Computed values

We ran optB88-vdW//rev-vdW-DF2 on SiClF3 adsorbed on Si-terminated TiSi2(111) (Strukturbericht C54) (remark: the same calculation in rev-vdW-DF2 missed its lab check) and found that its adsorption energy E_ads (negative = bound) is -0.34 eV and its formation energy with HF(g), SiH4(g), HCl(g) and H2(g) as reference species is -5.16 eV.
When TiCl4 adsorbed on the bare (0001) facet of Ru (molecular adsorption, coverage 0.99 nm⁻²) is calculated with rev-vdW-DF2 (remark: the same calculation in r2SCAN+rVV10 missed its lab check), the adsorption energy (negative if bound) is -3.04 eV.